Simulation summary

| Compound | System | Method | Remark | Result |
|---|---|---|---|---|
| amorphous indium-zinc oxide (5:1 In:Zn) | In atom (with a share of the trapped electrons; neighbours O at 2.09, 2.22, 2.25, 2.37 and 2.40 Å; nearest metal In at 2.89 Å; 3.95 Å from the defect) at interstitial H (charge -1; as a hydroxyl; nearest metals In at 2.5 Å, In at 2.5 Å, In at 2.6 Å, In at 2.9 Å and In at 2.9 Å) | LAK on r2SCAN geometries | such values missed their lab check, which had only other elements; a learned potential made the glass; the structure isn't a minimum in HSE06; it may ionize in a larger cell; metals trap two of the electrons, and in HSE06 such forms are almost never as stable as charge +1; includes a lasting rearrangement of the glass | ¹¹⁵In nuclear quadrupole coupling constant (C_Q) -271 MHz; EFG tensor asymmetry 0.67 |
| amorphous indium-zinc oxide (2:1 In:Zn) | In atom (bonded to 6 O; 3.71 Å from the defect) at interstitial H (charge +1; as a hydroxyl; nearest metals Zn at 2.4 Å, In at 2.8 Å, In at 2.8 Å, In at 2.9 Å and In at 3.2 Å) | r²SCAN | such values missed their lab check, which had only other elements; a learned potential made the glass | ¹¹⁵In nuclear quadrupole coupling constant (C_Q) 202 MHz; EFG tensor asymmetry 0.22 |
| amorphous indium-gallium oxide (2:1 In:Ga) | In atom (with a share of the trapped electrons; neighbours O at 2.16, 2.25, 2.25 and 2.27 Å; nearest metal In at 2.86 Å; 1.89 Å from the defect) at an O vacancy holding one H (charge -1; as H on metal; the missing O was bonded to 3 In and 1 Ga; nearest metals In at 1.9 Å, Ga at 2.1 Å, In at 2.1 Å, In at 2.6 Å and In at 3.3 Å) | r²SCAN | such values missed their lab check, which had only other elements; a learned potential made the glass; the structure isn't a minimum in HSE06; it may ionize in a larger cell; metals trap two of the electrons, and in HSE06 such forms are almost never as stable as charge +1 | ¹¹⁵In nuclear quadrupole coupling constant (C_Q) 147 MHz; EFG tensor asymmetry 0.59 |
| a-InGaZnO (In:Ga:Zn = 4:1:1) | In atom (bonded to 6 O; 3.22 Å from the defect) at an O vacancy holding two H (charge +2; as one H on metal and a hydroxyl; the missing O was bonded to 3 In and 1 Zn; nearest metals In at 2.1 Å, In at 2.3 Å, Zn at 2.3 Å, In at 2.6 Å and Ga at 3.3 Å) | HSE06 on r2SCAN geometries | such values missed their lab check, which had only other elements; a learned potential made the glass; the sign means little, as η is near 1 | ¹¹⁵In nuclear quadrupole coupling constant (C_Q) -253 MHz |
| amorphous In-Ga-Zn oxide (In:Ga:Zn = 3:1:2) | In atom (bonded to 5 O; to 7 O without the defect; 2.63 Å from the defect) at an O vacancy (charge +2; the missing O was bonded to 2 In, 1 Ga and 1 Zn; nearest metals In at 2.0 Å, Ga at 2.1 Å, In at 2.6 Å, Zn at 2.8 Å and Zn at 3.2 Å) | HSE06 on r2SCAN geometries | such values missed their lab check, which had only other elements; a learned potential made the glass; includes a lasting rearrangement of the glass | ¹¹⁵In nuclear quadrupole coupling constant (C_Q) 300 MHz |
| a-InGaZnO (In:Ga:Zn = 1:1:4) | In atom (bonded to 4 O and 1 H; to 4 O without the defect; 2.10 Å from the defect) at an O vacancy holding two H (charge 0; as two H on metals; the missing O was bonded to 1 In, 1 Ga and 2 Zn; nearest metals Ga at 1.8 Å, Zn at 2.1 Å, In at 2.4 Å, Zn at 2.6 Å and Ga at 3.3 Å) | r²SCAN | such values missed their lab check, which had only other elements; a learned potential made the glass | ¹¹⁵In nuclear quadrupole coupling constant (C_Q) -138 MHz; EFG tensor asymmetry 0.55 |
| a-InGaZnO (In:Ga:Zn = 3:1:1) | In atom (bonded to 6 O; 3.21 Å from the defect) at interstitial H (charge -1; as a hydroxyl; nearest metals Zn at 2.3 Å, In at 2.4 Å, In at 2.5 Å, In at 3.0 Å and In at 3.2 Å) | HSE06 on r2SCAN geometries | such values missed their lab check, which had only other elements; a learned potential made the glass; it may ionize in a larger cell; metals trap two of the electrons, and in HSE06 such forms are almost never as stable as charge +1 | ¹¹⁵In nuclear quadrupole coupling constant (C_Q) 275 MHz |
| a-InGaZnO (In:Ga:Zn = 10:1:1) | In atom (bonded to 6 O at 2.06 to 2.48 Å), melt-quench model no. 6, without defects | r²SCAN | such values missed their lab check, which had only other elements; a learned potential made the glass | ¹¹⁵In nuclear quadrupole coupling constant (C_Q) 322 MHz; EFG tensor asymmetry 0.82 |